Calculated properties

Crystal	Symmetry	Case	Theory	Remark	Result
hafnium zirconate	Pc, no. 7	H_i-F_O pair, polar orthorhombic phase, Hf and Zr in alternate (001) planes, charge 0, on the O site with 2 Zr at 2.04 to 2.16 Å and 1 Hf at 2.13 Å, atom: O with 2 Zr at 2.14 to 2.15 Å and 2 Hf at 2.16 to 2.27 Å, 4.3 Å from the defect	HSE06 ΔSCF on r²SCAN geometries	such values missed their lab check	oxygen 1s core-electron binding energy minus its value at the same site in the defect-free lattice 0.24 eV; O 1s core-level binding energy shift relative to the average over O sites in the perfect crystal 0.48 eV
gallium-doped 3C-SiC (F-43m) with [Ga_C] = 4.5×10²⁰ cm⁻³ (0.926% of that sublattice)	-	periodic array of neutral dopants, at the undoped r2SCAN lattice, no spin-orbit coupling	TASK on r²SCAN geometries	not checked against measurements	theoretical mean energy of the majority-spin in-gap impurity band above the valence band maximum 0.87 eV; theoretical onset of the in-gap majority-spin impurity band (VBM set to zero) 0.80 eV; theoretical in-gap IB maximum, E_max − E_v (majority spin) 0.94 eV; electron occupancy of the in-gap impurity band in the majority-spin channel 100 %; weight of the majority-spin in-gap impurity states on the Ga site 29 %; weight on the first coordination shell of Ga of the majority-spin impurity band (IB) within the bandgap 23 %
Al(CH3)/γ-TiAl(110) (Al-terminated)	-	1.37 nm² cell	rev-vdW-DF2	at best metastable in rev-vdW-DF2	work function Φ at 10.2 nm⁻² 4.38 eV; work function Φ at 11.0 nm⁻² 4.23 eV
Si–N bond-breaking reaction of Si(NHSiH3)2F-NHSiH3 (a cluster representing silicon nitride) with F⁻ and NH4⁺ in water	-	3 further explicit waters, etchant at 1 mol/L, its parts already together, associative path	ωB97M-V/SMD//B3LYP-D4	this method missed its lab check	electronic energy of the pre-reaction complex with respect to the separated reactants -38.1 kJ/mol; electronic energy change from the separated reactants to the first transition state (forming the Si-F bond) -25.7 kJ/mol; ΔE_el (separated reactants → INT1 adduct) -69.7 kJ/mol; ΔE(TS2, H transfer) relative to separated reactants -36.6 kJ/mol; electronic energy of the second intermediate (adduct) relative to the isolated reactants -52.3 kJ/mol; electronic energy of the third transition state (Si–N bond breaking) with respect to the separated reactants -22.3 kJ/mol
the gas-phase reaction MoEt4 → MoEt3 + Et	-	-	PBE0-D3(BJ)	-	d(Mo-C) to the leaving ligand in the reactant 2.097 Å; total WMBO to the leaving ligand 0.90; relaxed bond force constant k_relaxed for the bond that dissociates 213 N/m; q_Bader(LG), reactant (LG = leaving group) -0.39 e; electronic dissociation energy with fragments kept at their geometries in the reactant 286 kJ/mol
amorphous In-Ga-O with In:Ga = 2:1	-	108 O atoms, defect-free, quenched sample 2	LAK on r²SCAN geometries	such values missed their lab check; a learned potential made the glass	site-averaged absolute value of C_Q for ¹⁷O (all O sites) 3.18 MHz; average absolute ¹⁷O NQCC (C_Q) across the 45 sites bonded to 3 metal cations 4.35 MHz; average absolute ¹⁷O NQCC (C_Q) across the 61 sites bonded to 4 metal cations 2.39 MHz
baddeleyite-type hafnium dioxide	-	H_i-Mg_Hf pair, charge 0, spin 1/2, about C1 symmetry, nucleus: Hf with 7 O at 2.04 to 2.27 Å, 2.1 Å from the atom with the most spin	PBEsol on HSE06 geometries	this charge is never the stable one; the isotropic part lacks core polarization	¹⁷⁷Hf Fermi contact hyperfine interaction -13.6 MHz; b(¹⁷⁷Hf) in A∥ = a + 2b -0.39 MHz
the aqueous cleavage of the Si-N bond of Si(OH)3-N(SiH3)2 (a cluster model of silicon nitride) by HO2⁻ (keeping its O-O bond)	-	3 further explicit waters, etchant at 1 mol/L, associative path	ωB97M-V/C-PCM//B3LYP-D4	this method missed its lab check; in ωB97M-V/SMD it lies below a neighboring minimum, so is no barrier from that side	Gibbs free energy of the second transition state (H transfer) relative to the separated reactants at 25 °C 42.9 kJ/mol; Gibbs free energy change from the isolated reactants to transition state 3 (silicon–nitrogen bond scission) at 25 °C 45.0 kJ/mol
the reaction Ti(N(CH3)2)* → Ti* + N(CH3)2* on Si/Ti-terminated C54-TiSi2(131) (axes a < b < c)	-	-	harmonic transition-state theory on rev-vdW-DF2	this method missed its lab check on barriers	log10 of the forward rate constant in s⁻¹ at 200 °C 0.5; log10 of the forward rate constant in s⁻¹ at 300 °C 2.7; log10 of the forward rate constant in s⁻¹ at 400 °C 4.2; base-10 logarithm of the per-site reverse rate constant in s⁻¹ at 300 °C and unit coverages 7.5
bare W(110)	-	reaction [C2H3O2]* + Hf(NEtMe)4 → NEtMe* + [C2H3O2]Hf(NEtMe)3* (Hf(NEtMe)4 = tetrakis(ethylmethylamido)hafnium) at a full inhibitor layer of acetic acid (bound by AcOH → C2H3O2* + ½ H2; 7.4 per nm²), less one molecule per cell,, 1.48 nm² cell, gas at 10 Pa	transition-state theory on r²SCAN+rVV10	not checked against measurements; from a constrained structure, not a true saddle; with estimated vibrations	log10 of the prefactor of the reaction from the adsorbed state in s⁻¹ at 250 °C 9.4; base-10 logarithm of the unimolecular rate constant from the adsorbed state in s⁻¹ at 250 °C -29.0
the reaction CHOH* → COH* + H* on Ni-terminated δ-Ni2Si(100) (axes b < a < c)	-	-	rev-vdW-DF2	not checked against measurements	reaction energy with each species adsorbed separately 0.34 eV
amorphous phase of Al2O3	-	one Kr atom, at one cell's lowest site, centred 2.5 Å from the nearest atom of the undisturbed glass, closest contact Kr to O 2.72 Å, at rest	r²SCAN+rVV10	a learned potential made the glass; bonds of the glass change	Kr Bader charge -0.03 e; maximum atomic displacement of the glass 0.31 Å; glass strain energy 0.57 eV
Zn-substituted m-phase Hf0.5Zr0.5O2 (P21/c) with a Zn cation fraction of 3.12% and a compensating O-vacancy fraction of 1.56%	-	clamped to the polar phase's (001) plane at +2% biaxial strain, in its own lowest orientation, one quasi-random Zr16Hf15ZnO63 cell	GGA-PBEsol	not checked against measurements	shortest axis of the pseudocubic unit cell 5.132 Å; middle pseudocubic lattice parameter 5.133 Å; longest pseudocubic lattice parameter 5.341 Å
In-Ga-Zn oxide (amorphous, 1:1:2 metal atomic ratio)	-	Zn atom (bonded to 4 O; 2.86 Å from the defect) at interstitial H (charge -1; as H on metal; nearest metals Zn at 1.8 Å, In at 1.9 Å, Zn at 2.9 Å, Ga at 3.0 Å and Zn at 3.2 Å)	HSE06 on r²SCAN geometries	such values missed their lab check; a learned potential made the glass; usually not the lowest form at this charge	⁶⁷Zn quadrupole coupling constant (C_Q) -23.6 MHz
H_i in amorphous InGaZnO4	-	-	DD-PBE0	a learned potential made the glass; leaves out levels buried in the valence band	standard deviation across sites of the occupied Kohn–Sham hydrogen level, in the -1 charge state 0.23 eV
interstitial O near the interface of amorphous Al2O3 on amorphous InGa3Zn2O8	-	0.9 Å into the amorphous InGa3Zn2O8 from interface 2, bonded to 1 Al + 1 Ga + 1 O at charge +2, bonded to 1 Ga + 1 In + 1 Zn at charge -2	HISS	one site in one model; a metastable level in HSE06; the glass itself may hold the carrier; includes a wider rearrangement of the stack; the defect moves or rebonds away from this site; not converged with the cell's size; its depth differs with its charge; the same calculation in HSE06 missed its lab check	thermodynamic charge-state transition energy (0/-1) measured from the valence band top of amorphous InGa3Zn2O8 2.94 eV
dissociation of Ni(acac)2* into Ni(CH3C(O)CHC(CH2)O)(acac)* and H* on the Ni(111) surface	-	acac: acetylacetonate	harmonic transition-state theory on r²SCAN+rVV10//rev-vdW-DF2	the same calculation in rev-vdW-DF2 missed its lab check on barriers; its magnetic state may differ from rev-vdW-DF2's	log10 of the forward rate constant in s⁻¹ at 200 °C 13.0; log10 of the forward rate constant in s⁻¹ at 300 °C 13.1; log10 of the forward rate constant in s⁻¹ at 400 °C 13.1; base-10 logarithm of the per-site reverse rate constant in s⁻¹ at 300 °C and unit coverages 6.3
amorphous Si3N4 with 4.3 NH2 and 4.3 NH per nm²	-	reaction [C5H7O2]* + Ru(EtCp)(NC4H4) → EtCp* + [C5H7O2]Ru(NC4H4) (Ru(EtCp)(NC4H4) = (ethylcyclopentadienyl)(pyrrolyl)ruthenium) at a full inhibitor layer of acetylacetone (enol) (bound by Hacac + NH2* → C5H7O2* + NH3; 3.4 per nm²), less one molecule per cell,, 1.16 nm² cell, gas at 10 Pa	transition-state theory on r²SCAN+rVV10	not checked against measurements; from a constrained structure, not a true saddle; its edge-sharing tetrahedra may be unusually reactive; one patch of a glass that a learned potential made; the final products' energy is unknown; the slab has a lower form; with estimated vibrations	lg(r_net / s⁻¹) per site, competing pathways excluded, T = 150 °C -68.0; lg(r_net / s⁻¹) per site, competing pathways excluded, T = 250 °C -55.3; lg(r_net / s⁻¹) per site, competing pathways excluded, T = 350 °C -46.7
clean (0001) facet of Co	-	(benzene)(1,3-cyclohexadiene)ruthenium adsorbed, 0.84 nm² cell	r²SCAN+rVV10	crowded by its periodic images; the adsorbed molecule has a nearly broken bond	change in the surface-normal dipole moment per cell on adsorption, positive if its positive end is on the vacuum side 0.83 e Å; work function change ΔΦ on adsorption -1.78 eV; vibrational zero-point term in the adsorption energy -0.14 eV; adsorption entropy from harmonic vibrational frequencies at 250 °C and 1 bar -188 J/(mol K)
extra F atom at the dangling bond of a C atom bound to three Si atoms near the interface in model 3 of SiO2 on the (0001) and (000-1) faces of 4H-SiC	-	0.9 Å into the 4H-SiC from interface 2, the C face, (000-1), of 4H-SiC against SiO2	r²SCAN	one site in one model; the site was built around H, so may be tight; a lower structure may be missing; not checked against measurements	binding energy (positive if bound) relative to interstitial F 7.1 Å into the 4H-SiC (Fermi level at the VBM of 4H-SiC) 4.40 eV; binding energy (positive if bound) relative to interstitial F 7.1 Å into the 4H-SiC (Fermi level at mid-gap of 4H-SiC) 4.20 eV; binding energy (positive if bound) relative to interstitial F 7.1 Å into the 4H-SiC (Fermi level at the CBM of 4H-SiC) 1.71 eV
freestanding ZrO2 membrane with (001) faces and 6 cation layers, derived from the polar oIII polymorph (Pca2_1)	-	polar axis c, with 2 × (O added as a peroxide) on each face per 27 Å² cell, faces named by its polarization as cut	r²SCAN+rVV10	not checked against measurements; the film left that phase as it relaxed, and what it became depends on the search	cation layer 1 effective coordination number (layers numbered from the +P face) 6.6; cation layer 2 effective coordination number (layers numbered from the +P face) 6.5; cation layer 3 effective coordination number (layers numbered from the +P face) 6.6; cation layer 4 effective coordination number (layers numbered from the +P face) 6.6; cation layer 5 effective coordination number (layers numbered from the +P face) 6.5; cation layer 6 effective coordination number (layers numbered from the +P face) 6.6
Ruddlesden-Popper Ca3Zr2O7	-	(001) film at -2% biaxial strain, space group Cmc21	DD-PBE0 on r²SCAN+rVV10 geometries	not checked against measurements	theoretical VBM–CBM gap 6.32 eV
low-density amorphous SiO2 network	-	one NH3 molecule, at one cell's bottleneck, in a ring of 9 Si and 9 O atoms, centred 2.58 Å from the nearest atom of the undisturbed glass, closest contact H to O 2.24 Å	r²SCAN on r²SCAN+rVV10 geometries	not checked against measurements; the glass is a bond-switching model	permeation energy barrier ΔE_perm (top of the easiest pathway through the glass, with the free gas as zero) 0.01 eV; E_TS − E_min for diffusion (TS: highest point of the easiest path through the glass, min: lowest-energy site) 0.66 eV
MoO(CH3)* → MoO* + CH3* on Mo(110)	-	-	r²SCAN+rVV10//rev-vdW-DF2	this method puts whole depositions too far uphill	reaction energy with each species adsorbed separately 0.03 eV